DFT results

magnesium oxide, B(Mg)–V(Mg), charge -1, Cs symmetry, local vibrational mode: the 4th highest of 4
functional: DFT-r2SCAN
remark: its lab check passed, but had no case like this; may lie within the host's longitudinal optical band
harmonic wavenumber: 742 cm-1
harmonic wavenumber (¹⁰B in place of ¹¹B at the defect's B): 761 cm-1

α-cristobalite SiO2(101) with 4.9 single silanols per nm², band of the bend of CH bonded to two C (mixed with the skeletal bend at C bonded to two C and Si; the 7th highest in wavenumber of 8 such; one mode per cell) at the reacting site after the step O-H* + SiPh(OMe)3 → O-SiPh(OMe)2* + MeOH, 1.6 nm² cell
functional: DFT-PBEsol
remark: such values missed their lab check in r2SCAN+rVV10; another conformer than in r2SCAN+rVV10; the product may have lower forms
harmonic wavenumber: 729 cm-1

bare Ru(0001), band of the antisymmetric deformation of CH3 bonded to Ru and Si (the lower in wavenumber of 2 such; 2 modes per cell) at the reacting site before the step SiMe3* → SiMe2* + Me* (earlier: SiMe3(NMe2) dissociates at its bond to NMe2), 1.0 nm² cell
functional: rev-vdW-DF2
remark: such values missed their lab check in r2SCAN+rVV10
harmonic wavenumber (intensity-weighted mean): 1291 cm-1

clean W(110) surface, gain peak (mostly the C-C stretch of C bonded to three C and Ru) in the infrared difference spectrum (after less before, reacting groups only, field normal to the surface, 20 cm-1 line width) of the step Ru(dmbd)(CO)3 → Ru(dmbd)(CO)2* + CO* (dmbd = 2,3-dimethylbutadiene), 1.1 nm² cell
functional: r²SCAN+rVV10
remark: such values missed their lab check in r2SCAN+rVV10; the product may have lower forms
harmonic wavenumber: 1422 cm-1

hydroxylated α-Al2O3(1-102) (4.1 terminal OH/nm², 4.1 bridging OH/nm²), band of the antisymmetric deformation of CH3 bonded to Si (6 modes per cell) at the reacting site after the step O-H* + SiMe3(NMe2) → O-SiMe3* + HNMe2, 1.2 nm² cell
functional: rev-vdW-DF2
remark: such values missed their lab check in r2SCAN+rVV10; the product may have lower forms
harmonic wavenumber (intensity-weighted mean): 1413 cm-1

hydroxylated (-111)-oriented monoclinic HfO2 surface with 2.3 × 10¹⁴ terminal and 2.3 × 10¹⁴ bridging OH per cm², band of the O-H stretch of hydrogen-bonded OH bonded to two Hf (the higher in wavenumber of 2 such; one mode per cell) at the reacting site after the step O-H* + MoF6 → O-MoF5* + HF, 1.3 nm² cell
functional: r²SCAN+rVV10
remark: such values missed their lab check in r2SCAN+rVV10; other bonds also changed, which the equation doesn't show; the product may have lower forms
harmonic wavenumber: 3748 cm-1
harmonic wavenumber with D in place of H: 2729 cm-1

β-Si3N4(0001) covered with NH2 (6.0 nm⁻²) and NH (6.0 nm⁻²), band of the twist of NH2 bonded to Hf and Si (mixed with the rock of NH2 bonded to Si; the higher in wavenumber of 2 such; one mode per cell) at the reacting site after the step N-H* + N-Hf(NH2)3* → (N)2Hf(NH2)2* + NH3 (earlier: HfCl4 binds at N-H and loses Cl as HCl, then NH3 replaces the grafted group's Cl with NH2, releasing HCl (three times)), 1.5 nm² cell
functional: rev-vdW-DF2
remark: such values missed their lab check in r2SCAN+rVV10; the product may have lower forms
harmonic wavenumber: 951 cm-1

hexagonal La2O3 (P-3m1), Si on La's site, charge -1, Cs symmetry, local vibrational mode: the highest of 2, mainly a stretch of O-Si
functional: RPBE at r²SCAN's lattice
remark: its lab check passed, but had no case like this; the structure may be metastable in r2SCAN
harmonic wavenumber: 642 cm-1

clean (-111) facet of m-ZrO2, band of the umbrella of CH3 bonded to N (mixed with the antisymmetric deformation of CH3 bonded to N; antisymmetric deformation of CH3 bonded to Si; 2 modes per cell) at the reacting site after the step SiMe3(NMe2) → SiMe3* + NMe2*, 1.3 nm² cell
functional: rev-vdW-DF2
remark: such values missed their lab check in r2SCAN+rVV10; the product may have lower forms
harmonic wavenumber (intensity-weighted mean): 1394 cm-1

otherwise H-terminated Si(110), band of the P-H stretch of PH2 bonded to Ge (2 modes per cell) at the reacting site after the step PH3(g) → PH2* + H* (at two bonded surface atoms (bare Ge and bare Ge)), 1.3 nm² cell
functional: DFT-PBEsol
remark: the product may have lower forms
harmonic wavenumber (intensity-weighted mean): 2297 cm-1

amorphous InGaZnO4 with 6.9 OH per nm², band of the W-F stretch of F bonded to W (mixed with the bend of OH bonded to two Zn; the lower in wavenumber of 2 such; one mode per cell) at the reacting site before the step O-H* + O-WF5* → (O)2WF4* + HF (earlier: WF6 binds at O-H and loses F as HF), 1.2 nm² cell
functional: DFT-PBEsol
remark: such values missed their lab check in r2SCAN+rVV10; one small patch, and a learned potential made the glass
harmonic wavenumber: 607 cm-1

4H-silicon carbide, Mg(Si)–C(i), 4H polytype, charge +1, Cs symmetry, local vibrational mode: the highest of 8, shared by the defect's Mg and C
functional: RPBE at r²SCAN's lattice
harmonic wavenumber: 1038 cm-1